{"compound": "VMoP2", "space_group": "P-3m1", "system": "(10-10) surface, 5.4 Å film", "method": "MS1", "work function φ [eV]": 4.8}
{"compound": "V6MoFe", "space_group": "P4/mmm", "system": "neutral point defect v_Mo, supercell of 32 atoms", "method": "HSE06 hybrid DFT", "density of states within about 0.4 eV of the Fermi energy [states/eV per atom]": 0.832}
{"compound": "(101) ScTi2Fe3 surface", "space_group": "P4/mmm", "system": "film thickness 11.2 Å", "method": "DFT (PBEsol)", "surface energy σ [J/m²]": 2.6}
{"compound": "PbFCl-type CaHCl", "space_group": "P4/nmm", "system": "neutral H vacancy, 48-atom cell", "method": "r2SCAN meta-GGA", "mean outward NN displacement Δr around the defect [Å]": 0.039, "displacement d_max of the most displaced host atom [Å]": 0.041}
{"compound": "(10-10) RbNiBr3 surface", "space_group": "P6_3/mmc", "system": "film thickness 18.8 Å", "method": "HISS", "remark": "not the ground state; doubtful: it includes the strain energy of another functional's geometry", "surface energy σ [J/m²]": 0.1}
{"compound": "MgLaCuGa", "space_group": "F-43m", "system": "point defect Cd_Mg, 1 out of 8", "method": "DFT (PBEsol)", "density of states within about 0.4 eV of the Fermi energy [states/eV per atom]": 0.435}
{"compound": "(001) Sr3Au4Cu2 surface", "space_group": "C2/m", "system": "film thickness 8.4 Å", "method": "HSE12s", "work function φ [eV]": 3.0}
{"compound": "D024 TiPd3", "space_group": "P63/mmc", "system": "Ru substituting for Ti (site 1 of 2), 1 in 12", "method": "r2SCAN meta-GGA", "substitution energy [eV]": 3.4}
{"compound": "Co2NiPt3Si6", "space_group": "Pm", "method": "HSE06 hybrid DFT", "calculated bandgap [eV]": 0.0}
{"compound": "(110) MnRhSb surface", "space_group": "F-43m", "system": "film thickness 10.6 Å", "method": "HSE06 hybrid DFT", "remark": "doubtful: it includes the strain energy of another functional's geometry", "surface energy σ [J/m²]": 1.1}
{"compound": "NiCu5Al6", "space_group": "Cmmm", "system": "(010) surface, 18.5 Å film", "method": "HSE06 hybrid DFT", "remark": "doubtful: the k-mesh, or the interpolation on it, may be too coarse", "work function φ [eV]": 4.7}
{"compound": "SnO", "system": "point defect N_O in a sheet, 12.5% N doping", "method": "r2SCAN meta-GGA", "distance between the outermost atomic planes [Å]": 2.437, "average distance from the dopant site to its 4 nearest neighbors [Å]": 2.196, "per-atom area change ΔA/A_0 [%]": 1.441}